Task: estimate the DFT-HSE06 result for tetragonal K2MgCrF6 (space group I4/mmm) (remark: doubtful: it includes the strain energy of another functional's geometry).
Answer: formation energy referenced to the C2/m phases of KCrF3 and KMgF3 5.317 meV per atom